| crystal | space group | case | experiment | theory | remark | result |
|---|---|---|---|---|---|---|
| FePd4 | I4/m | (110) surface, 4.3 Å film | - | r²SCAN+SOC | - | electronic density of states near the Fermi level (within about 0.2 eV) 1.008 states/eV per atom; maximum local spin moment 3.533 μB; largest orbital moment magnitude on any atom 0.043 μB |
| A15 AuTa₃ | - | Co-for-Au substitution, 1 in 8 | - | r2SCAN | - | substitution energy E_sub 0.1 eV |
| C₃OSc₈Se₃ | #166 | neutral Sc interstitial, 30-atom cell, from the pure elements | - | HSE06 | doubtful: it includes the strain energy of another functional's geometry | energy of formation 3.2 eV |
| AuInLu | #189 | (101̄0)-oriented surface, 13.3 Å film | - | r2SCAN | - | surface formation energy 1.4 J m-2 |
| body-centered tetragonal elemental tin | #139 | (101)-oriented surface, 10.3 Å film | - | WC | doubtful | electronic density of states near the Fermi level (within about 0.2 eV) 0.551 states/eV per atom |
| Fe₃MnNi₂ | #99 | (110)-oriented surface, 6.0 Å film | - | r2SCAN | - | net spin moment 2.4 μ_B/atom |
| Bi₂Sb₄Se₄Te₅ | #1 | neutral antisite Se on the Sb sublattice (site 2 of 4), 30-atom cell | - | B1WC | doubtful | cell spin magnetic moment 0.000 μB; maximum local spin moment 0.000 μB |
| HfFe4Pt | F-43m | neutral Pt vacancy, 24-atom cell | - | HSE06 | doubtful | cell spin magnetic moment 41.98 μB |
| Cr₅S₈ | #12 | neutral Cr vacancy (site 3 of 3), 26-atom cell, Cr-rich | - | HSE06 | not the ground state; doubtful: it includes the strain energy of another functional's geometry | energy of formation 3.9 eV |
| As₂GaIn₃P₂ | #160 | N-for-P substitution (site 4 of 4), 1 in 12 | - | B3LYP | doubtful: the k-mesh, or the interpolation on it, may be too coarse | calculated largest gap near EF 0.468 eV; calculated highest occupied to lowest unoccupied eigenvalue gap 0.468 eV |
| HfNi₄Ti | #216 | - | - | MS0 | - | electronic density of states near the Fermi level (within about 0.4 eV) 0.938 states/eV per atom |
| ε-tungsten hemicarbide | - | (112̄0)-oriented surface, 5.2 Å film | W2C (phase not stated): work function = 3.85 eV (polycrystal, carburised W wire, phase presumed W2C, Richardson constant A = 0.35 A/cm2/K2, thermionic emission) | PBEsol | - | work function φ 4.0 eV |
| Ba₂Se₃ | #36 | - | - | r2SCAN | - | cell parameter a 8.598 Å; length of lattice vector b 9.151 Å; c 8.501 Å |
| As₂Ga₃P | #6 | neutral antisite Ga on the As sublattice (site 2 of 4), 24-atom cell | - | r2SCAN | - | avg. 1NN radial relaxation around the defect (+ outward, − inward) 0.012 Å; greatest distance moved by any host atom 0.048 Å |
| AuHf₄S₈ | #119 | neutral antisite Au on the Hf sublattice, 26-atom cell | - | r2SCAN | - | avg. 1NN radial relaxation around the defect (+ outward, − inward) 0.104 Å; greatest distance moved by any host atom 0.491 Å |
| Si6CGe5 | C222 | Al substituting for Si (next to 1 C), 1 in 12 | - | r2SCAN | - | cell parameter a 5.329 Å; length of lattice vector b 16.09 Å; c 5.364 Å; average nearest-neighbor distance at the doped site 2.049 Å; relative variation of the volume per atom 0.796 % |
| Au₃Sb₂ | #14 | - | - | PBEsol | - | cell parameter a 4.242 Å; length of lattice vector b 8.327 Å; c 6.873 Å |
| Pb₈S₅Se₃ | #8 | Sb-for-Se substitution (site 3 of 3), 16.7% Sb | - | r²SCAN+rVV10 | doubtful | cell spin magnetic moment 0.168 μB; maximum local spin moment 0.046 μB |
| SrAg2AlSe4 | I222 | - | - | PBEsol | - | electronic density of states near the Fermi level (within about 0.2 eV) 0.309 states/eV per atom |
| AsCaMgSbSr | #36 | - | - | PBEsol | - | bulk elastic modulus 40 GPa |
| AlCo₃Ga₂ | #123 | (110)-oriented surface, 4.0 Å film | - | PBEsol | - | work function φ 4.8 eV |
| Al₆Fe₃MnPt₂ | #107 | - | - | PET-OMat-S (machine-learned potential) | - | bulk elastic modulus 169 GPa |
| 1T'-tungsten(IV) telluride | #11 | freestanding sheet, 4 layers | - | r²SCAN+rVV10 | - | electronic density of states near the Fermi level (within about 0.2 eV) 0.158 states/eV per atom |
| NbTaTi₃ | - | (110) surface slab, about 10 Å thick (on the ordered crystal's own axes) | - | PBEsol | - | cell parameter a 6.454 Å; length of lattice vector b 8.401 Å; average distance from each atom to its closest neighbor 2.689 Å; height difference Δz between the highest and lowest atoms 8.522 Å |
| Nb3W9S16Cl2Te6 | Cm | far pair | - | r²SCAN+D3(BJ) | - | electronic density of states near the Fermi level (within about 0.4 eV) 0.221 states/eV per atom |
| Ni₂PdSe₂ | #12 | Mg-for-Ni substitution, 1 in 16 | - | r2SCAN | - | cell parameter a 12.00 Å; length of lattice vector b 10.51 Å; c 5.725 Å; average of the 9 shortest interatomic distances from the doping site 2.707 Å; relative variation of the volume per atom 1.528 % |
| CoGe | Pnma | (100) surface, 8.0 Å film | - | r2SCAN | doubtful: the cells may be in different spin or electronic states, so their differences needn't come from the stated change | net spin moment 0.6 μ_B/atom |
| SrCrO₄ (strontium chromate(VI)) | #88 | (001)-oriented surface, 12.3 Å film | - | MS1 | doubtful: it includes the strain energy of another functional's geometry | surface formation energy 0.4 J m-2 |
| NbRu2Al | Fm-3m | - | - | WC | - | electronic density of states near the Fermi level (within about 0.4 eV) 0.124 states/eV per atom |
| CoFe₂ | #139 | (110)-oriented surface, 7.9 Å film | - | r2SCAN | - | net spin moment 2.5 μ_B/atom |
| Ag₂CaGa | #166 | (101̄0)-oriented surface, 5.2 Å film | - | HSE06 | - | calculated VBM–CBM gap 0.0 eV |
| FeO₆Rb₂Se₂ | #166 | neutral O interstitial, 44-atom cell | - | r2SCAN | - | greatest distance moved by any host atom 2.031 Å |